## the reaction MoF6(g) + B2H6(g) → Mo(s) + 2 BF3(g) + 3 H2(g)
ωB97M(2) with measured sublimation enthalpies results
remark: the same calculation in ωB97M-V missed its lab check
reaction enthalpy at 298 K: -6.88 eV

## reaction Ru(dmpd)2(g) + 3 CH3CH(CH3)OH(g) → Ru(s) + 3 CH3C(CH3)O(g) + 7 C2H4(g), dmpd: 2,4-dimethylpentadienyl
ωB97M-V with measured sublimation enthalpies results
remark: this method missed its lab check
reaction enthalpy at 298 K: 3.69 eV

## the reaction 1/2 [RhCl(CO)2]2(g) + 1/2 H2(g) → Rh(s) + 2 CO(g) + HCl(g)
ωB97M-V with measured sublimation enthalpies results
remark: this method missed its lab check
reaction enthalpy at 298 K: 0.52 eV

## reaction Ir(CH2CHCHCH2)Cp(g) + 5/8 CH3OH(g) → Ir(s) + 9/4 CH2CHCHCH2(g) + 5/8 CO(g)
CCSD(T) with measured sublimation enthalpies results
reaction enthalpy at 298 K: 0.58 eV